Computed values

When Cs2MnBr5 (space group P4/mmm) is calculated with HSE06, the calculated smallest valence-to-conduction band separation at the same k-point is 1.49 eV.